Calculated properties

Formula & Space group & Case & Functional & Heat of solution of F on C's site [eV] & Heat of solution of F on C's site at saturation [eV] & Change of volume by one atom of F on C's site [Å³] \\
\hline
Nb$_{5}$C$_{2}$ & C2/c, #15 & dilute F solute & r²SCAN & -2.55 & 1.68 & 1.4 \\
V$_{12}$Al$_{3}$C$_{8}$ & P6$_{3}$/mcm, #193 & dilute F solute & r²SCAN & -1.69 & 3.25 & 3.1 \\
B1 tantalum monocarbide & - & dilute F solute & r²SCAN & -1.95 & 2.01 & 4.8 \\
Zr4AlC3 & P63/mmc & dilute F solute & r²SCAN & -3.89 & 1.08 & 0.1 \\
Hf$_{5}$Al$_{2}$C$_{3}$ & R-3m, #166 & dilute F solute & r²SCAN & -2.88 & 2.12 & -0.9 \\